| Crystal | Symmetry | System | Functional | Electronic DOS in a window of about ±0.2 eV centered on the Fermi energy [states/eV per atom] |
|---|---|---|---|---|
| SrMg2Au | Cmcm | (110) surface, 4.1 Å film | BEEF-vdW | 0.580 |